Calculated properties

| Compound | Case | Theory | Strain energy Es [meV atom⁻¹] | ⟨σ∥⟩ (tension positive) [GPa] |
|---|---|---|---|---|
| low cristobalite (SiO2) | biaxial ε∥ = +3%, (110) plane | non-SCC DFTB (tight binding) | 3.364 | 1.323 |
| nevskite (BiSe) | biaxial ε∥ = +0.8%, (0001) plane | GFN1-xTB (tight binding) | 0.757 | 0.570 |